DFT results

At the RPBE//rev-vdW-DF2 level, the reaction Rh(cod)(Cp)* → Rh(cyclo[CCHCHCHCH])(cod)* + H* on Rh(111) precovered with 5.7 NH per nm² (1.57 nm² cell, cod: 1,5-cyclooctadiene) (remark: it binds differently on the clean surface) shows a transition-state energy relative to that on the clean surface, both referenced to the gas phase of 0.94 eV.
According to r²SCAN + transition-state theory, an O vacancy in amorphous In-Ga-Zn oxide (In:Ga:Zn = 4:1:1) (174-atom sample no. 3) (remark: a learned potential made the glass; not checked against measurements) has a defect diffusivity at 100 °C in charge state +2, as log10(D in cm²/s) of -17.9, a defect diffusivity at 200 °C in charge state +2, as log10(D in cm²/s) of -14.6, a defect diffusivity at 300 °C in charge state +2, as log10(D in cm²/s) of -12.5 and a defect diffusivity at 400 °C in charge state +2, as log10(D in cm²/s) of -11.0.